Calculated properties

crystal; space group; functional; result
CrH6K3O6; R-3c; r2SCAN+U; "avg. Bader vol. (K) 19.0 Å^3; avg. Bader vol. (Cr) 7.9 Å^3; avg. Bader vol. (O) 16.2 Å^3; avg. Bader vol. (H) 3.2 Å^3"
Al2AuCu; Pmm2; r2SCAN; B0 123 GPa
Rb2TbTe4Tm; P2/m; r2SCAN+rVV10; formation energy per atom -1.64 eV/atom
FrCuUTe3; Cmcm; r2SCAN+rVV10; energy separation to the next valence band of the same spin 0.00 eV
As3Mn2; C2/m; r2SCAN; "C11 95.3 GPa; C12 40.7 GPa; C13 27.8 GPa; C22 106 GPa; C23 45.4 GPa; C33 144 GPa"
Co7Si; Fm-3m; r2SCAN; formation energy per atom -0.07 eV/atom
STe2Y2; Ibam; r2SCAN+rVV10; energy spacing of the two uppermost valence bands 0.62 eV
C7H6CuN4; Cmcm; r2SCAN+rVV10; "energy above hull (E_hull) 271 meV per atom; cohesion energy 4.98 eV/atom; crystal density 1.84 g/cm3"
AcBa2O6Rh; C2/m; r2SCAN; density of states at the Fermi energy including spin-orbit interaction 0.29 per eV per atom
OPaS; P4/nmm; r2SCAN; theoretical electronic band gap 0.30 eV
BrClN2Sr4; P2/m; r2SCAN; "magnitude of the Cl quadrupole coupling constant 5.19 MHz; highest NQR transition frequency for Cl 2.60 MHz"
AsBa4BiBr2; P2/m; r2SCAN+rVV10; "magnitude of the As quadrupole coupling constant 25.8 MHz; highest NQR transition frequency for As 13.1 MHz"